Calculated properties

| Compound | Space group | Case | Functional | Remark | Substitutional energy [eV] |
|---|---|---|---|---|---|
| ordered YSc<sub>0.5</sub>Ga<sub>0.5</sub>N<sub>2</sub> | R3m, rhombohedral | Pb incorporated on the Ga sublattice, 1 in 4 | LDA | doubtful: it includes the strain energy of another functional's geometry | 2.52 |
| ordered Ba<sub>0.5</sub>Ca<sub>0.5</sub>TiO<sub>3</sub> | Pmm2, orthorhombic | Sr incorporated on the Ca sublattice, 1 in 4 | PET-OMAD-S (machine-learned potential) | - | -0.24 |